Simulation summary

Task: estimate the rev-vdW-DF2 result for Co(CH3CH(CH2)NC(CH3)NCH(CH3)CH3) adsorbed on Co/Si-terminated CoSi(100) precovered with 15.4 Si per nm² (surface cell area 1.56 nm²) (remark: the surface itself rearranges; the layer rearranges into a higher form than its reference, and a lower one may exist; the layer is metastable).
Answer: shortest bond from adsorbate Co to surface Si 2.25 Å, shortest bond from adsorbate C to surface Si 1.91 Å, shortest bond from adsorbate N to surface Si 1.78 Å, longest C-C bond length within the adsorbate 1.53 Å, Co-N bond length within the adsorbate 2.05 Å and longest C-N bond length within the adsorbate 1.49 Å